DFT results

3C-SiC, P-on-Si substitution neighboring the H interstitial, 3C polytype, charge +1, spin 1/2, about C3v symmetry, nucleus: Si with 4 C at 1.86 to 1.92 Å, 2.66 Å from the atom with the most spin, mean of 3 alike | DD-PBE0 on HSE06 geometries (remark: this charge is never the stable one; the isotropic part lacks core polarization) | isotropic hyperfine constant a(²⁹Si): -36.6 MHz | b(²⁹Si) (A∥ = a + 2b): -1.23 MHz